Task: estimate the RPBE//rev-vdW-DF2 result for the reaction H2* → 2 H* on Mo(110) precovered with 12.5 CO per nm² (1.12 nm² cell).
Answer: activation barrier from the adsorbed reactant 1.20 eV, reverse activation barrier from the separately adsorbed products 1.16 eV and energy of the transition state relative to the gas-phase reactant 1.21 eV

Task: estimate the DD-r2SCAN result for Re on Hf's site in monoclinic HfO2 (P21/c) (net spin 2 μB at charge +1 and 3 μB at charge 0) (remark: a lower electronic state was found; the host also self-traps holes; such values missed their lab check).
Answer: emission width at 0 K (hole capture at charge 0) 0.47 eV